{"formula": "ThAl4", "sg": "Imma", "xc": "DFT-r2SCAN", "density [g/cm³]": 5.57, "energy above competing phases [meV/atom]": 37, "cohesive energy [eV/atom]": 4.37, "states at Fermi level [per eV per atom]": 0.58}
{"formula": "CdP₂H₆Br₂", "sg": "C2/m", "xc": "r2SCAN+rVV10", "density [g/cm³]": 3.05, "cohesive energy [eV/atom]": 2.64}
{"formula": "Rb₂Li₃InS₄", "sg": "P4₂22", "xc": "DFT-PBEsol", "density [g/cm³]": 3.17}
{"formula": "Ni3ZnB2", "sg": "C2/m", "xc": "DFT-r2SCAN", "density [g/cm³]": 7.93, "energy above competing phases [meV/atom]": -14, "cohesive energy [eV/atom]": 4.93, "states at Fermi level [per eV per atom]": 0.31}
{"formula": "CaHfF₆", "sg": "Fm3̄m", "xc": "DFT-r2SCAN", "density [g/cm³]": 3.59, "energy above competing phases [meV/atom]": 26, "cohesive energy [eV/atom]": 5.85}
{"formula": "Sm3ReO8", "sg": "P21/c", "xc": "DFT-r2SCAN", "density [g/cm³]": 8.27, "energy above competing phases [meV/atom]": -104}
{"formula": "double perovskite Cs₂BiCuBr₆", "xc": "r2SCAN+rVV10", "density [g/cm³]": 5.14, "energy above competing phases [meV/atom]": 12, "cohesive energy [eV/atom]": 2.98}
{"formula": "La₂Sb₃Te", "sg": "P4̄m2", "xc": "r2SCAN+rVV10", "density [g/cm³]": 6.88, "cohesive energy [eV/atom]": 4.21, "states at Fermi level [per eV per atom]": 0.67}